Simulation summary

1. AlGeW in P3₂12, #153, slab: large: RPBE Ead of H using RPBE -0.39 eV